DFT results

We ran r2SCAN on Fe5Ge3 (space group C2/c) and found that its mean density of states in a window of roughly ±0.4 eV centred on EF is 0.525 states/eV per atom, its near-EF spin polarization is -37.88 % and its maximum site-projected spin moment is 2.708 Bohr magnetons. When Fe5Ge3 (B8_2, P63/mmc) is measured, the ordered moment is 1.9 μB (for Fe, 0 K, 2d site).
When Au substituting for Cu in Y3Cu (space group P4/mmm) (25% Au) is calculated with HSE06, the mean density of states in a window of roughly ±0.4 eV centred on EF is 1.051 states/eV per atom.
We ran r²SCAN+SOC on the Pt2ZnGe2 (10-10) surface (space group P-3m1) (11.2 Å film) and found that its WF is 4.83 eV.
We ran r2SCAN on NbSn2 (space group Fddd) and found that its mean density of states in a window of roughly ±0.4 eV centred on EF is 0.495 states/eV per atom, its GH is 48.45 GPa, its Hill Young's modulus EH is 125.8 GPa, its ν_VRH is 0.298, its longitudinal sound velocity vl (polycrystalline) is 4.556 km/s and its vt (polycrystal) is 2.443 km/s.
We ran r2SCAN on a (100) slab of Co3Si (about 8 Å thick, with Rh for the outermost Co) and found that its net magnetic moment μ is 0.66 μB/atom.
We ran M06-SX on WMo3Se8 (space group P-6m2) and found that its calculated width of the largest electronic gap close to EF is 1.506 eV and its calculated HOMO-LUMO gap is 1.506 eV.
We ran MS0 on the ScMoO4F (001) surface (space group C2/m) (14.8 Å film) and found that its CBM depth below vacuum is 4.95 eV.
When a sheet of MgTe (space group R-3m) (2 layers) is calculated with HSEsol, the calculated energy gap is 3.28 eV. Measurements on bulk MgTe (phase not stated) find a band gap of 3.49 eV.
When Ca5As4P4 (space group C2/m) is calculated with PBEsol, the V/N is 23.2 Å³ per atom.
We ran PBEsol+D3 on Ga3BP4 (space group Amm2) (remark: doubtful: it includes the strain energy of another functional's geometry) and found that its alloy formation enthalpy from the P42/mnm parent compounds GaP and BP is 155.6 meV/atom.
When the Si_B defect in In2AlBSb4 (space group Pmm2) (1 in 4) is calculated with mBEEF (remark: doubtful: it includes the strain energy of another functional's geometry), the energy of substitution is -0.91 eV.
When InGaSTe (space group P-3m1) is calculated with r²SCAN+D3(BJ), the V/N is 28.1 Å³ per atom.
When the neutral Ir_i defect in Ca3Ir2Ga (space group R-3c) (24-atom cell) is calculated with r2SCAN, the mean density of states in a window of roughly ±0.4 eV centred on EF is 0.461 states/eV per atom.
When the YSeO3F (010) surface (space group P21/m) (3.5 Å film) is calculated with rev-vdW-DF2, the ionization potential (IP) is 6.47 eV.
We ran r2SCAN on Sc4Cu2ZnAl (space group R-3m) and found that its unit-cell parameter a is 4.674 Å and its cell length c is 22.90 Å.
When Si substituting for Sb (site 3 of 5) in In3Ga3PSb5 (space group Pm) (20% Si) is calculated with r2SCAN, the unit-cell parameter a is 7.613 Å, the b lattice parameter is 4.259 Å, the cell length c is 10.73 Å, the average bond length at the dopant site (4 nearest neighbors) is 2.567 Å and the relative change in volume per atom is -4.486 %.
We ran PBEsol on CoAl5 (space group P-3m1) and found that its calculated energy gap is 0.00 eV.
When NaAgCd2In2S6 (space group Pm) is calculated with r2SCAN, the hole eff. mass (directional harmonic avg.) is 0.587 m_0.
When indium tantalate (space group I41md) is calculated with HSE06, the calculated width of the largest electronic gap close to EF is 4.318 eV and the calculated HOMO-LUMO gap is 4.318 eV.
We ran r2SCAN on the Ir4CuAl5 (110) surface (space group P4/mmm) (8.4 Å film) and found that its WF is 5.04 eV.
When Ge substituting for S in In2S3 (space group R-3c) (1 in 18) is calculated with r²SCAN+rVV10, the calculated width of the largest electronic gap close to EF is 0.517 eV. Experiment gives undoped In2S3 (I41/amd) a band gap of 2.1 eV.
When the Sb_Mo defect in Na2CrMoO4 (space group P2/m) (1 in 4) is calculated with r²SCAN+rVV10, the maximum site-projected spin moment is 2.617 Bohr magnetons.
We ran r²SCAN+D3(BJ)-ATM on Ti4CuAg5 (space group Amm2) and found that its mean density of states in a window of roughly ±0.4 eV centred on EF is 0.645 states/eV per atom, its near-EF spin polarization is 9.52 % and its maximum site-projected spin moment is 0.891 Bohr magnetons.
When the neutral Zn_Cd defect (site 1 of 3) in Cd3Zn2S4Te (space group Imm2) (30-atom cell) is calculated with HSE06, the mean radial displacement of the defect's first coordination shell (positive outward) is -0.149 Å and the largest displacement magnitude among host-lattice atoms is 0.164 Å.